First-principles data

scalar-relativistic LDA run on single gas-phase pair of neutral Hg and Bi atoms, lowest-energy electronic solution found, head-on encounter, energy as ECM (remark: not checked against measurements; lacks spin-orbit coupling, which matters here) finished: distance of closest approach (at 1 eV) = 2.261 Å, distance of closest approach (at 3 eV) = 2.088 Å, distance of closest approach (at 10 eV) = 1.853 Å, distance of closest approach (at 30 eV) = 1.609 Å, distance of closest approach (at 100 eV) = 1.332 Å